Calculated properties

crystal & symmetry & system & method & nearest-neighbour distance d$_{NN}$ of Cr (neighbour: As), charge +2 [Å] & nearest-neighbour distance d$_{NN}$ of Cr (neighbour: As), charge +1 [Å] \\
\hline
InAl3As4 & P-43m & interstitial Cr, an ordered alloy & HSE06 & 2.53 & 2.60 \\